compound  space group  system  theory  result
AlN  P63mc  ordered alloy with Ga on 1 of 4 Al sites, wurtzite structure, neutral Al3GaN4 cell of symmetry P3m1, Ga fills whole (0001) planes, in tension along [0001], other stresses relaxed  DFT (r2SCAN)  lateral strain ε_lat normal to the plane containing the load axis and [2-1-10] at 15% longitudinal tensile strain -1.2 %; lateral strain ε_lat normal to the plane containing the load axis and [2-1-10] at 16.2% longitudinal tensile strain -1.2 %; lateral strain ε_lat normal to the plane containing the load axis and [2-1-10] at 17.5% longitudinal tensile strain -1.1 %
Si  Fd-3m  ordered alloy formed by replacing 1 out of every 16 Si atoms with Zn, neutral Si15Zn cell of symmetry F-43m, in tension along [111], other stresses relaxed  DFT (r2SCAN)  lateral strain ε_lat normal to the plane containing the load axis and [1-10] at 1% longitudinal tensile strain -0.2 %; lateral strain ε_lat normal to the plane containing the load axis and [1-10] at 2.5% longitudinal tensile strain -0.7 %; lateral strain ε_lat normal to the plane containing the load axis and [1-10] at 5% longitudinal tensile strain -1.3 %; lateral strain ε_lat normal to the plane containing the load axis and [1-10] at 7.5% longitudinal tensile strain -1.8 %; lateral strain ε_lat normal to the plane containing the load axis and [1-10] at 10% longitudinal tensile strain -2.2 %; lateral strain ε_lat normal to the plane containing the load axis and [1-10] at 12.5% longitudinal tensile strain -2.4 %
Ge  Fd-3m  under a constant hydrostatic pressure of 4 GPa, in tension along [111], other stresses relaxed, stress and strain counted from the hydrostatic state  DFT (r2SCAN)  ε_trans along [1-10] at ε_axial = +15% -1.8 %; ε_trans along [1-10] at ε_axial = +17.5% -2.1 %; ε_trans along [1-10] at ε_axial = +20% -2.5 %; ε_trans along [1-10] at ε_axial = +22.5% -2.9 %; ε_trans along [1-10] at ε_axial = +25% -3.3 %